First-principles data

| crystal | symmetry | system | theory | real part of the refractive index at 589 nm (provided the direct gap exceeds the photon energy) | birefringence at 589 nm (if below the direct band gap) |
|---|---|---|---|---|---|
| VMg₃S₄ | P-3m1 | gap: HSE06, wavelength: 589, thickness: 500 | r²SCAN+rVV10 with independent particles and HSE06's gap, at 589 nm | 2.39 | 0.033 |